With DFT-HSE06, we obtain for the (100) surface of MgHgSe2 (Pna21) (7.4 Å film) an ionization energy of 6.4 eV.
With DFT-PBEsol, we obtain for the (11-20) surface of Pb2CdSnTe4 (R3m) (11.2 Å film) an ionization energy of 4.6 eV.
With DFT-HSE06, we obtain for the SrGeTeO6 (11-20) surface (P312, no. 149) (slab thickness = 5.1 Å) an ionization energy of 7.1 eV.
With DFT-r2SCAN, we obtain for the RbScGeBr6 (11-20) surface (P312, no. 149) (slab thickness = 14.0 Å) an ionization energy of 6.7 eV.